DFT results

1. CaCuAuSiSe4 in C2, no. 5: PBEsol+D3(BJ) (remark: doubtful: it relaxed to a cell whose proportions differ from the given one's by over 8%) energy of mixing from CaAu2SiSe4 and CaCu2SiSe4 in the I222 structure 0.936 meV/atom